1. TiAg2Al (space group P4/mmm): HSE06 elastic stiffness constant C13 95.45 GPa, elastic stiffness constant C33 111.3 GPa, elastic stiffness constant C44 72.21 GPa, maximum atom-resolved spin moment 1.128 μB, polycrystalline Poisson's ratio ν (Hill average) 0.322, polycrystalline longitudinal sound velocity 4.735 km/s
2. tetragonal Mn2PtPdNi2 (space group P4/mmm): PBEsol elastic stiffness constant C13 165.1 GPa, elastic stiffness constant C33 201.1 GPa, elastic stiffness constant C44 108.8 GPa, maximum atom-resolved spin moment 3.559 μB, polycrystalline Poisson's ratio ν (Hill average) 0.341, polycrystalline longitudinal sound velocity 4.869 km/s
3. tetragonal Fe4Cd3Ge (space group P4/mmm), in the unit cell of Fe4Al3Ge: PBEsol elastic stiffness constant C13 326.3 GPa, elastic stiffness constant C33 389.2 GPa, elastic stiffness constant C44 210.3 GPa, maximum atom-resolved spin moment 1.805 μB, polycrystalline Poisson's ratio ν (Hill average) 0.370
4. tetragonal CaPb2S3 (space group I4/mmm): PBEsol elastic stiffness constant C13 18.43 GPa, elastic stiffness constant C33 142.2 GPa, elastic stiffness constant C44 19.58 GPa, polycrystalline Poisson's ratio ν (Hill average) 0.268, polycrystalline longitudinal sound velocity 4.115 km/s, polycrystalline shear wave velocity 2.317 km/s
5. Sc2S2Se (space group R3m): rev-vdW-DF2 elastic stiffness constant C13 12.93 GPa, elastic stiffness constant C33 47.98 GPa, elastic stiffness constant C44 11.67 GPa, polycrystalline Poisson's ratio ν (Hill average) 0.246
6. hexagonal CrS (space group P6_3/mmc): r²SCAN (remark: not the ground state) elastic stiffness constant C13 41.71 GPa, elastic stiffness constant C33 166.7 GPa, elastic stiffness constant C44 18.79 GPa, maximum atom-resolved spin moment 3.728 μB, polycrystalline Poisson's ratio ν (Hill average) 0.363, polycrystalline longitudinal sound velocity 5.188 km/s [experimental value: CrS (monoclinic, C2/c): ordered moment = 3.4 μB (for Cr, neutron diffraction)]
7. rhombohedral Sr3Bi2S4Te2 (space group R-3m): rVV10 elastic stiffness constant C13 26.40 GPa, elastic stiffness constant C33 53.54 GPa, elastic stiffness constant C44 25.69 GPa, polycrystalline Poisson's ratio ν (Hill average) 0.254
8. hexagonal TiCr2AlC2 (space group P6_3/mmc): PBEsol elastic stiffness constant C13 123.1 GPa, elastic stiffness constant C33 378.3 GPa, elastic stiffness constant C44 142.8 GPa, maximum atom-resolved spin moment 0.644 μB, polycrystalline Poisson's ratio ν (Hill average) 0.197, polycrystalline longitudinal sound velocity 8.316 km/s